Calculated properties

interfacial P replacing Al in the CSL-matched Al3Sc/3C-SiC (111)/(111) interface with Si-terminated 3C-SiC, areal solute density 1/1.16 nm⁻², commensurate 4:13 surface cells, θ = 13.9°, ε(SiC) = 4.1%, 4.1%; DFT (PBEsol) (remark: not checked against measurements; an idealized interface, with no sites tried inside the SiC); segregation energy at the most stable site, relative to a substitutional site in bulk Al3Sc (negative = favorable segregation): -0.81 eV
Ru substituting for Sc at the coincidence interface of Al3Sc(111) with O-terminated α-quartz SiO2(0001), one solute atom per 0.87 nm², matched at 3:4 surface cells, rotated by 30°, SiO2 strained by 1.7% and 1.7%; RPBE (remark: not checked against measurements; an idealized interface, with no sites tried inside the SiO2; the partner has distorted; a lower structure may exist; the solute relaxes over 1 Å off that site); segregation energy at the most stable site, relative to a substitutional site in bulk Al3Sc (negative = favorable segregation): -0.75 eV
Co on an Al site at the Σ3 (112)[1-10] symmetric tilt grain boundary of L1_2-ordered Al3Sc, A = 1.64 nm² per solute; RPBE (remark: not checked against measurements); segregation energy at the most stable site, relative to a substitutional site in bulk Al3Sc (negative = favorable segregation): -0.24 eV
P_Al substitutional defect at the coincidence-site interface of Al3Sc(111) and TiN(111), the latter Ti-terminated, areal solute density 1/0.87 nm⁻², commensurate 1:4 surface cells, θ = 0°, ε(TiN) = -3.4%, -3.4%; RPBE (remark: not checked against measurements; an idealized interface, with no sites tried inside the TiN); segregation energy at the most stable site, relative to a substitutional site in bulk Al3Sc (negative = favorable segregation): -0.59 eV
substitutional Ti (for Sc) at the Al3Sc/wurtzite-AlN (111)/(000-1) coincidence interface, AlN N-terminated, areal solute density 1/1.16 nm⁻², commensurate 4:13 surface cells, θ = 13.9°, ε(AlN) = 3.2%, 3.2%; DFT (r2SCAN) (remark: not checked against measurements; an idealized interface, with no sites tried inside the AlN); segregation energy at the most stable site, relative to a substitutional site in bulk Al3Sc (negative = favorable segregation): 0.06 eV